Calculated properties

r2SCAN predicts that a substitutional Pb impurity at the Ga site (PbGa) in Sc4Co3Ga (P4/mmm) (1 in 4) has a density of states within about 0.4 eV of the Fermi level of 0.395 states/eV per atom, a spin polarisation near the Fermi level of 11.87 %, a net spin moment of the cell of 5.52 μB and a largest spin moment on one atom of 1.355 μB. HSE06 predicts that a (110) slab of CaHe2ZrF6 (Fm-3m) (9.0 Å film) has a theoretical band gap of 7.2 eV. rMS-RPBEl gives TaTi3C4 (Cmmm) a density of states within about 0.4 eV of the Fermi level of 0.231 states/eV per atom. HSE06 predicts that a substitutional Sn impurity at the Bi site (SnBi) in Sr2ZnAsBi (Cmc21) (1 in 6) has a theoretical widest gap near the Fermi level of 0.227 eV and a theoretical gap between filled and empty levels of 0.000 eV. r2SCAN predicts that the (010) surface of TaW2Mo (Imm2) (6.7 Å film) (remark: doubtful) has a density of states within about 0.2 eV of the Fermi level of 0.881 states/eV per atom. PBEsol predicts that a (100) slab of barium metaniobate (Pbam) (9.1 Å film) has an electron affinity of 3.7 eV. HSE06 predicts that In2PAs (Pmc21) has a volume of 27 Å³/atom. HSE06 gives Ru2PdNiGe4 (Pm) a theoretical band gap of 0.0 eV. PBEsol gives a substitutional C impurity at the B site (CB) in Sr2Pt6BSb (R-3m) (1 in 4) (remark: doubtful) a density of states within about 0.4 eV of the Fermi level of 0.320 states/eV per atom. optB88-vdW gives a neutral Si-on-Co antisite (SiCo) (next to 3 Ge, 8 Ni and 2 Si) in Co2Ni6SiGe3 (Pm) (24-atom cell, from the pure elements) (remark: doubtful: it includes the strain energy of another functional's geometry) a formation energy of 1.8 eV. PBEsol gives a (001) slab of NbNiGe (I4/mmm) (12.9 Å film) a density of states within about 0.2 eV of the Fermi level of 0.822 states/eV per atom. PET-OMAD-S (machine-learned potential) gives ZnCdN12 (P1) (remark: doubtful: the cell and its end members may not have kept one structure) an energy of mixing from ZnN6 and CdN6 in the C2 structure of 0.434 meV/atom.